Computed values

a 6-atom Mo cluster on bare cubic TaN(100), distorted, lowest heaped or upright form | DFT-PBEsol (remark: a soft, vacancy-free slab, unlike the real crystal) | shortest Mo-Mo internuclear distance in the cluster 2.41 Å | d_min to surface N 2.02 Å | q_B(cluster) 0.48 e | net Hirshfeld spin moment of the cluster 0.0 μ_B | E_adh, frozen free-cluster reference (positive = bound) 16.38 eV
a 4-atom Mo cluster on α-cristobalite SiO2(101) with 4.9 F per nm², lowest heaped or upright form | r2SCAN+rVV10 | shortest Mo-Mo internuclear distance in the cluster 2.06 Å | d_min to surface O 2.22 Å | q_B(cluster) 0.97 e | net Hirshfeld spin moment of the cluster 0.0 μ_B | E_adh, frozen free-cluster reference (positive = bound) 2.22 eV